crystal, symmetry, theory, remark, mean distance from the Os site to its 6 nearest neighbours [Å]
OsTeSe, P2/m, r²SCAN, -, 2.566
OsBi6O12, #148, r²SCAN, doubtful: two programs disagree under PBEsol, 1.942